Computed values

Pd2Ag5 (C2/c) was studied in PBEsol, where its Debye temperature from elastic constants equals 260.7 K.
RbTlIn2I3Cl (Pm) was studied in HSE06, where its Debye temperature from elastic constants equals 94.09 K.
Within HSE06, Zr3Ti3CoS2 (P-62m) is found to have a Debye temperature from elastic constants of 500.8 K.
Within PBEsol, V6CrRu5 (Immm) is found to have a Debye temperature from elastic constants of 490.6 K.
Within r2SCAN, VZnCd2Ga3 (C2/m) is found to have a Debye temperature from elastic constants of 332.6 K.
Ca2LaIr (Pnma) was studied in PBEsol, where its Debye temperature from elastic constants equals 202.9 K.
K2O6IBr (R3m) was studied in PBEsol, where its Debye temperature from elastic constants equals 257.7 K.
Within PET-OMat-S (machine-learned potential), TaTi5 (P6/mmm) is found to have a Debye temperature from elastic constants of 329.5 K.
Within r2SCAN, BeSiP2 (Pmn21) is found to have a Debye temperature from elastic constants of 701.5 K.
Zr2SiGeO8 (I-4m2) was studied in HSE06, where its Debye temperature from elastic constants equals 656.3 K.
La2ZnGa2 (C2/m) was studied in PBEsol, where its Debye temperature from elastic constants equals 238.5 K.
Sc8Ni6InSn (P2/m) was studied in MACE-MPA-0 (machine-learned potential), where its Debye temperature from elastic constants equals 279.2 K.
LaPdZn2Si (Imm2) was studied in PBEsol, where its Debye temperature from elastic constants equals 283.3 K.
SrCo2Ga5 (Immm) was studied in PBEsol, where its Debye temperature from elastic constants equals 320.6 K.
Within r2SCAN+D3(BJ), Sb2Te3Se2 (Cm) is found to have a Debye temperature from elastic constants of 125.8 K.
Within PET-MAD-S 1.6 (machine-learned potential), Rb2GeClI3 (Immm) is found to have a Debye temperature from elastic constants of 140.0 K.